DFT results

r2SCAN with independent particles and HSE06's gap, at 589 nm gives monoclinic Li2SO4·H2O (space group P2_1, #4) (single point on the r2SCAN geometry) a refractive index n of 1.51 and a linear birefringence of 0.0188. When it is measured, the refractive index is 1.4771 (single crystal, at 365 nm, least principal value, 298 K) and the size of the birefringence is 0.025 (single crystal, at 532 nm).
revPBE predicts that rocksalt MgS (remark: of the electrons alone, at long wavelengths) has a refractive index n of 2.31 and a linear birefringence of 0.000. Experimentally, it has a refractive index of 2.271 (at 589 nm, 298 K).